DFT results

Ti2BN in Cmcm by r²SCAN => unit-cell edge length a 3.136 Å, cell length b 17.11 Å, c lattice constant 3.010 Å, density ρ 4.959 g/cc, mean nearest-neighbour (NN) spacing 1.954 Å, shortest interatomic contact 1.782 Å
WSTe in Cm by r²SCAN+rVV10 => unit-cell edge length a 27.91 Å, cell length b 3.345 Å, c lattice constant 5.770 Å
MnCo2Al in Fm-3m, Cu replacing Co, 12.5% Cu-doped by GGA-PBEsol => unit-cell edge length a 5.656 Å, average distance from the dopant site to its 8 nearest neighbors 2.474 Å, ΔV_atom/V_atom 1.653 %
MnSb2Te4 (manganese antimony telluride) in P-1, In replacing Mn (site 2 of 2), 1-in-4 replacement by GGA-PBEsol (remark: not the ground state) => unit-cell edge length a 4.240 Å, cell length b 7.251 Å, c lattice constant 14.40 Å, average distance from the dopant site to its 6 nearest neighbors 3.019 Å, ΔV_atom/V_atom 1.309 %
AgInTe2 in I-42d by r²SCAN => unit-cell edge length a 6.515 Å, c lattice constant 12.84 Å, density ρ 5.826 g/cc, mean nearest-neighbour (NN) spacing 2.800 Å, mean separation ⟨d⟩ between tellurium and its 4 closest neighbors 2.807 Å; vs experiment: a = 6.43, c = 12.64 Å (chalcopyrite, polycrystal, X-ray powder diffraction), density 6.12 g/cm³ (chalcopyrite, X-ray)
TaPd6Cu5 in Cmmm by r²SCAN => unit-cell edge length a 3.977 Å, cell length b 11.86 Å, c lattice constant 6.975 Å, density ρ 11.48 g/cc, mean nearest-neighbour (NN) spacing 2.626 Å, shortest interatomic contact 2.618 Å
Cd4SnS3Te2 in Cm by r²SCAN => unit-cell edge length a 7.076 Å, cell length b 4.085 Å, c lattice constant 16.81 Å
TeO2 (tellurium dioxide) in C2/c, Bi replacing Te, 1-in-8 replacement by r²SCAN+rVV10 => unit-cell edge length a 7.129 Å, cell length b 4.939 Å, c lattice constant 5.324 Å, average distance from the dopant site to its 4 nearest neighbors 2.225 Å, ΔV_atom/V_atom -0.431 %